Simulation summary

At the ωB97M-V//ωB97X-D3(BJ) level, the dissociation of gaseous Si(SH)₃ into Si(SH)₂ and SH (remark: not checked against measurements) shows a BDE(0 K) of 1.82 eV.
At the r2SCAN level, Ni at the coincidence interface of Cu(111) with Si-terminated 3C-SiC(111) (most stable site, one solute atom per 0.72 nm², matched at 13:9 surface cells, rotated by 13.9°, SiC strained by -1.4% and -1.4%) (remark: an idealized interface, with no sites tried inside the SiC) shows a d_min(Ni-Si) at the Ni solute of 2.42 Å, a d_min(Ni-C) at the Ni solute of 2.42 Å, a d_min(Ni-Cu) at the Ni solute of 2.52 Å, a q_Bader of the Ni solute of -0.07 e, a magnetic moment of the Ni solute (Hirshfeld) of 0.00 Bohr magnetons and an atomic volume of the Ni solute (Voronoi) of 12.2 Å^3.
At the optB88-vdW//rev-vdW-DF2 level, the reaction Ti(N(CH3)2)2(NH)Cl* → Ti(N(CH3)2)2NCl* + H* on N/Ti-terminated TiN(100) (remark: this method puts whole depositions too far uphill) shows an energy change of the surface reaction, each species adsorbed on its own of 0.79 eV.
According to r2SCAN ΔSCF on HSE06 geometries, a Hf atom (bonded to 5 O at 1.97 to 2.46 Å and 1 N at 2.05 Å; bonded to the added N; 0.9 Å into the amorphous HfO2 from the interface) at an O vacancy with added NH (charge +4; 1.3 Å into the amorphous In2O3 from the interface) in a stack of a-HfO₂-coated a-In₂O₃ (remark: atoms' shifts narrowly missed their lab check; one small model of the interface; includes a wider rearrangement of the stack; atoms move off their sites; the passivant doesn't stay bonded at the defect; the frozen core made Hf's shifts 21% too large in test molecules) has a ΔBE (Hf 4f, same atom, with defect minus without) of 0.40 eV.